Computed values

Calculations on the praseodymium aluminum silicide Pr4Al3Si (No. 25) with DFT-r2SCAN (remark: 4f moments left out) yield a largest atomic moment of 0.18 μB, a magnetisation of 0.00 T, a size of the spin polarisation at Fermi level of 0.00 % and a lead of parallel spins over the best other order of -5 meV per magnetic atom.
With DFT-r2SCAN, we obtain for intermetallic TiCr5 (No. 65) a largest atomic moment of 2.58 μB, a magnetisation of 0.25 T, a size of the spin polarisation at Fermi level of 75 % and a lead of parallel spins over the best other order of -220 meV per magnetic atom.
With DFT-HSE06, we obtain for FeAs2O6 (P-31m) a largest atomic moment of 3.56 μB, a magnetisation of 0.00 T and a lead of parallel spins over the best other order of -2 meV per magnetic atom.
Calculations on the yttrium sulfide Y3S2 (No. 166) with DFT-r2SCAN yield a largest atomic moment of 0.18 μB, a magnetisation of 0.11 T, a size of the spin polarisation at Fermi level of 10 % and a lead of parallel spins over the best other order of 15 meV per magnetic atom.
Calculations on Ni7Al16SnO32 (Cm) with r²SCAN+U yield a largest atomic moment of 1.67 μB, a magnetisation of 0.04 T and a lead of parallel spins over the best other order of -8 meV per magnetic atom.
With DFT-r2SCAN, we obtain for Mn3Co (Cmcm) a largest atomic moment of 3.59 μB, a magnetisation of 1.01 T, a size of the spin polarisation at Fermi level of 6 % and a lead of parallel spins over the best other order of -245 meV per magnetic atom.
With DFT-r2SCAN, we obtain for MnBe2Si (R3m) a largest atomic moment of 2.62 μB, a magnetisation of 0.00 T, a size of the spin polarisation at Fermi level of 0.00 % and a lead of parallel spins over the best other order of -184 meV per magnetic atom.
With DFT-r2SCAN, we obtain for Sc9In3O2 (P-3m1) a largest atomic moment of 0.28 μB, a magnetisation of 0.16 T, a size of the spin polarisation at Fermi level of 11 % and a lead of parallel spins over the best other order of 4 meV per magnetic atom.